Simulation summary

* AlF adsorbed on Al-terminated D023-ZrAl3(110): r2SCAN+rVV10//rev-vdW-DF2 (remark: the same calculation in rev-vdW-DF2 missed its lab check on binding energies) harmonic free energy of adsorption at 10 Pa (200 °C) -1.01 eV, harmonic free energy of adsorption at 10 Pa (300 °C) -0.79 eV, harmonic free energy of adsorption at 10 Pa (400 °C) -0.57 eV
* amorphous multicomponent oxide with In, Ga and Zn cations in a mole ratio of 1:2:1, O atom (bonded to 2 In and 1 Ga; 2.96 Å from the defect) at an O vacancy with one H 3.9 Å away (charge -1; as H on metal; the missing O was bonded to 1 In, 2 Ga and 1 Zn; the metals nearest to the vacant site are Ga at 1.8 Å, In at 2.0 Å, In at 2.2 Å, Zn at 2.5 Å and In at 3.2 Å): HSE06 on r2SCAN geometries (remark: such values missed their lab check; a learned potential made the glass; the structure isn't a minimum in HSE06; metals trap two of the electrons, and in HSE06 such forms are almost never as stable as charge +1) quadrupole coupling C_Q of ¹⁷O 3.82 MHz
* aqueous-phase ligand substitution [HfCl3(H2O)4]⁺ + Cl⁻ → [HfCl4(H2O)2] + 2 H2O: ωB97M-V/SMD//B3LYP-D4 with 12 explicit outer waters (remark: this method missed its lab check; the method's mean absolute error on like measurements is 2.5 log units) log10 of the binding constant at 25 °C -3.3, standard Gibbs energy of reaction at 25 °C 19.1 kJ/mol
* the gas-phase ligand exchange Ir(Me-amd)(CO)2 + Zn(C2H5)2 → Ir(C2H5)(CO)2 + Zn(Me-amd)(C2H5), Me-amd: N,N'-dimethylacetamidinate: PW6B95-D3(BJ)//ωB97X-D3(BJ) (remark: not checked against measurements; DFT didn't confirm the whole path; the saddle lies below the separated products; part of the path wasn't followed, so the barrier may be higher) transition-state enthalpy at 298 K (relative to the separated reactants, singlet path) 6.8 kJ/mol
* a-InGaZnO (In:Ga:Zn = 4:1:1) with one O atom replaced by Cl, at an O site originally bonded to In at 2.12 Å, In at 2.15 Å, In at 2.17 Å, In at 2.20 Å, Fermi level at the conduction band minimum, against ½Cl2 and ½O2: r2SCAN (remark: a learned potential made the glass; not checked against measurements; one site in one model; includes a lasting rearrangement of the glass) formation energy (charge +1) 1.20 eV
* A-lanthanum(III) oxide, Mn_La, charge +1, spin 3/2, about Cs symmetry: DD-PBE0 on HSE06 geometries (remark: this charge is never the stable one) net spin on all the La atoms 0.03 electrons, net spin on all the Mn atoms 2.78 electrons, net spin on all the O atoms 0.19 electrons
* Br added to a threefold-coordinated C atom (bonded to three Si) near the interface of SiO2 with the polar surfaces of 4H-SiC, 0.9 Å into the 4H-SiC from interface 2, the C face, (000-1), of 4H-SiC against SiO2: HSE06 (remark: one site in one model; a lower structure may be missing; its depth differs with its charge; this method missed its lab check) transition level above valence band of 4H-SiC (+1/0) 0.01 eV
* a-InGaO (In:Ga = 1:2), Ga atom (bonded to 4 O at 1.84 to 1.92 Å), defect-free, quenched sample 3: HSE06 on r2SCAN geometries (remark: such values missed their lab check; a learned potential made the glass) quadrupole coupling C_Q of ⁷¹Ga -15.3 MHz
* reaction IrCp(CO)2* → IrCp(CO)* + CO* on Ir(211) precovered with 7.7 CO per nm², 1.82 nm² cell: optB88-vdW//rev-vdW-DF2 (remark: the same calculation in rev-vdW-DF2 missed its lab check on clean surfaces' barriers; an adsorbate's ring lies on the surface, and has nearly left its metal; an adsorbed state may be short-lived) activation barrier from the adsorbed reactant 0.07 eV
* borophosphosilicate glass (BPSG) with 3 B and 2 P atoms per 14 Si atoms (Si28B6P4O75 cell), reaction B-O + HBr → B-Br + H-O of one molecule with one B-O bond, at one 1.37 Å bond picked for a low transition state, with the attacked B bonded to 3 O, and the leaving O to 1 B and 1 Si at an angle of 118° to the bond: r2SCAN on r2SCAN+rVV10 geometries (remark: the same calculation in r2SCAN+rVV10 missed its lab check on reaction energies; the glass is a bond-switching model; the attacked bond doesn't fully break) reaction energy (from the free gas and the empty glass, negative if favourable) 0.75 eV
* uncovered rutile TiO2(110), reaction NH3 → NH2* + H* (dissociative adsorption), 1.15 nm² cell: RPBE//r2SCAN+rVV10 (remark: r2SCAN+rVV10 missed its lab check on barriers; sensitive to the slab's thickness) activation barrier (from the adsorbed state) 0.85 eV, transition-state energy (relative to the separated reactants) 0.15 eV, reverse barrier 0.09 eV
* NiSi2 (nickel disilicide) [#225], Cr_Ni: RPBE on r2SCAN geometries (remark: not checked against measurements) solution energy (against bulk Cr and bulk Ni) 0.78 eV
* OH⁻-mediated Si–Ge bond scission in the SiGe model cluster SiF3-Ge(GeH3)3 in water, 3 further explicit waters, etchant at 1 mol/L, associative path: r2SCAN-D4/SMD//B3LYP-D4 (remark: this method missed its lab check) Gibbs energy of the fourth intermediate relative to the separated reactants (with the bond broken and a new group on the center, 25 °C) -59.5 kJ/mol, Gibbs energy of the product complex relative to the separated reactants (25 °C) -143.7 kJ/mol
* a-GaZnO (Ga:Zn = 1:1), O atom (bonded to 2 Ga and 1 Zn; 3.47 Å from the defect) at interstitial H (charge -1; as H on metal; nearest metals Zn at 1.6 Å, Ga at 1.8 Å, Zn at 2.4 Å, Ga at 3.0 Å and Zn at 3.1 Å): LAK on r2SCAN geometries (remark: such values missed their lab check; a learned potential made the glass; usually not the lowest form at this charge) quadrupole coupling C_Q of ¹⁷O 5.01 MHz
* amorphous Al2O3 surface at a coverage of 7.2 F atoms per nm², Cl atom (bonded to Al of the surface) of reacted SiHCl3 (split into Cl2HSi (on O) and Cl (on Al)), coverage 0.90 per nm²: r2SCAN on r2SCAN+rVV10 geometries (remark: one small patch, and a learned potential made the glass; the surface is metastable, as it has a lower form; other products may be lower) Bader charge of Cl (ground state) -0.79 e, Bader charge of Cl (with the core hole, counting its charge) 0.04 e, adsorbate's gain of Bader electrons with the core hole (which overstates the charge transfer) 0.15
* reaction Ti(CH3NCH2)(N(CH3)2)3* → Ti(N(CH3)2)3* + CH3NCH2* on Si/Ti-terminated Ti5Si3(0001): RPBE//rev-vdW-DF2 (remark: this method puts whole depositions too far uphill; the program warned about an electronic state) reaction energy (each species adsorbed separately) -1.16 eV
* Mg grain-boundary diffusion in the (11-21)[1-100] symmetric tilt GB of HCP Ru: RPBE (remark: the same calculation in r2SCAN missed its lab check) energy of the substitutional Mg above the most stable state of Mg there 0.00 eV, energy of the pair of substitutional Mg and a vacancy on Ru sites above the most stable state of Mg there 1.51 eV
* bare Al(111), ordered monolayer of the carboxylic acid C7H5F9O2 (R-COOH → RCOO* + ½ H2, R = 1H,1H,2H,2H-perfluorohexyl), 2.42 molecules per nm², 1 per cell: r2SCAN+rVV10 on rev-vdW-DF2 geometries (remark: this kind of calculation missed its lab check; such changes were mostly too negative; a thicker slab binds a little more weakly) change in work function on coating -0.87 eV
* near-interface Al-O bond (regular, non-defective) in the Al2O3/GaN(0001) stack, 1.1 Å into the amorphous Al2O3 from interface 2, the N face, (000-1), of GaN against Al2O3, total charge 0, reaction: Al-O + H2 → Al-H + H-O: r2SCAN + transition-state theory with a kT/h prefactor (remark: one path at one site in one model; not checked against measurements) log10 of the zero-point-corrected forward rate per second (at 125 °C) -10.0, log10 of the zero-point-corrected forward rate per second (at 400 °C) -0.4, log10 of the zero-point-corrected reverse rate per second (at 125 °C) 9.3, log10 of the zero-point-corrected reverse rate per second (at 400 °C) 11.0
* amorphous multicomponent oxide with In, Ga and Zn cations in a mole ratio of 1:3:2, O atom (bonded to 1 In, 1 Ga and 1 Zn at 1.86 to 2.13 Å), defect-free, quenched sample 6: r2SCAN (remark: such values missed their lab check; a learned potential made the glass; the sign means little, as η is near 1) quadrupole coupling C_Q of ¹⁷O 4.39 MHz, field-gradient asymmetry η 0.92
* Si (silicon) [#227], interstitial Mn at the 90° Shockley partial, Burgers vector 1/6⟨112⟩, line along ⟨110⟩, glide plane (111), core structure: glide set, with the single-period reconstruction, one defect per 15.4 Å of line: HSE06 on r2SCAN geometries (remark: the same calculation in r2SCAN missed its lab check; the clean core has a lower form, which was corrected for) binding energy to the dislocation (positive if they attract, Fermi level 0.1 eV above the valence band) 0.20 eV, binding energy to the dislocation (positive if they attract, Fermi level 0.98 eV above the valence band) 0.72 eV
* Ru2Al3 [#139], free-standing 0.92 nm diameter [100] nanowire, 15 atoms per repeat, as Al9Ru6: r2SCAN (remark: another spin state competes) density of states at the Fermi level 0.429 states/(eV atom)
* reaction Cu(C2H5)* + H* → Cu* + C2H6* on Al/Cu-terminated η2-CuAl(001) (axes b < c < a): harmonic transition-state theory on optB88-vdW//rev-vdW-DF2 (remark: the same calculation in rev-vdW-DF2 missed its lab check on barriers; a lower minimum lies just before the saddle) log10 of the forward rate constant in s⁻¹ (200 °C, per site at unit coverages) 0.8, log10 of the forward rate constant in s⁻¹ (300 °C, per site at unit coverages) 3.0, log10 of the forward rate constant in s⁻¹ (400 °C, per site at unit coverages) 4.6
* cubic Y2O3 [Ia-3], Hf on Y's site next to Hf on Y's site, charge -1, spin 1/2, on the Y site with 6 O at a mean 2.28 Å and the Y site with 6 O at a mean 2.28 Å, about C1 symmetry: HSE06 net spin on all the Hf atoms 0.00 electrons, net spin on all the O atoms 0.37 electrons, net spin on all the Y atoms 0.63 electrons